DFT results

Crystal  Symmetry  System  Theory  Remark  Result
SiGe3S8  P1, #1  -  HSE06+D3(BJ)  doubtful  reciprocal of the direction-averaged inverse hole effective mass 1.425 mₑ
CaZrAsPO8  Cm, #8  -  GGA-PBEsol  doubtful  reciprocal of the direction-averaged inverse hole effective mass 2.895 mₑ
Cs3RbSr4Sb4  I4mm  -  HSE  -  reciprocal of the direction-averaged inverse hole effective mass 0.924 mₑ; Hill shear modulus 7.17 GPa; Young's modulus E in the Hill approximation 18.70 GPa; RbSrSb–CsSrSb mixing energy (P4/nmm endmembers as reference) 1.123 meV per atom; ν_VRH 0.304; isotropic aggregate V_P 2.583 km s⁻¹
Rb2Li2Zn2TeS3  C2, #5  -  r²SCAN  doubtful  reciprocal of the direction-averaged inverse hole effective mass 0.795 mₑ
Al3GaS4I4  Cm, #8  -  DFT-LDA  -  reciprocal of the direction-averaged inverse hole effective mass 0.794 mₑ
BaCa2Br6  P-31m  -  r2SCAN+D3(BJ)+SOC  -  reciprocal of the direction-averaged inverse hole effective mass 1.444 mₑ
Ge2ZrF8  C2/m, #12  atomically thin sheet, 1-layer slab  HSE  doubtful  reciprocal of the direction-averaged inverse hole effective mass 1.710 mₑ
Ca2CdI6  P-31m, #162  atomically thin sheet, 1-layer slab  r2SCAN+D3(BJ)  -  reciprocal of the direction-averaged inverse hole effective mass 0.899 mₑ